Calculated properties

r²SCAN run on cubic ZnNb3 (space group #221) finished: electric field gradient V_zz at Nb = -0.87 ×10²¹ V/m², Nb quadrupolar asymmetry parameter η_Q = 0.00, absolute value of eQV_zz/h at the niobium nucleus = 6.75 MHz, max. NQR freq. (Nb) = 1.13 MHz, electric field gradient V_zz at Zn = 0.00 ×10²¹ V/m²
r²SCAN run on tetragonal PtRh6Mo (space group #123) finished: DOS at the Fermi level = 1.03 per eV per atom